V_O–S complex near the a-HfO2/a-InGaZnO4 interface, 5.7 Å deep in a-HfO2, measured from interface 1 | r2SCAN (remark: one site in one model; a lower structure may be missing; the passivant doesn't stay bonded at the defect; includes a wider rearrangement of the stack; an unsure charge correction; not checked against measurements) | detachment energy of sulfur as a free atom when the Fermi level lies at the valence band edge of amorphous InGaZnO4: 10.56 eV | Eb(S) at EF = midgap of a-InGaZnO4 (vs. free S atom, Eb > 0 means bound): 7.54 eV | binding energy Eb referenced to an isolated S atom, positive for a bound state, for the Fermi level at the conduction band minimum of amorphous InGaZnO4: 4.52 eV